Calculated properties

## trigonal Co₅Ge₃Pt₃Si in P3m1, No. 156
MACE-MPA-0 (machine-learned potential) results
E_f: -0.24 eV per atom

## cubic Al₃InP₄ in P4̄3m, No. 215
PET-OMAD-S (machine-learned potential) results
E_f: -0.47 eV per atom

## hexagonal Al₂SSe in P6̄m2, No. 187
DFT (LDA) results
E_f: -0.89 eV per atom

## rhombohedral FePtSi₄ in R3̄m, No. 166
DFT (r2SCAN) results
E_f: -0.32 eV per atom

## monoclinic LuO₆Sc₂Y in Pm, No. 6
MACE-MPA-0 (machine-learned potential) results
E_f: -3.68 eV per atom

## rhombohedral N₅Nb₂Ta₂Ti in R3m, No. 160
PET-OMat-S (machine-learned potential) results
E_f: -1.09 eV per atom

## rhombohedral Si₄Sn in R3m, No. 160
WC results
E_f: 0.12 eV per atom

## rhombohedral Mg₂O₅Zn₃ in R3m, No. 160
DFT (r2SCAN) results
remark: doubtful: it includes the strain energy of another functional's geometry
E_f: -2.15 eV per atom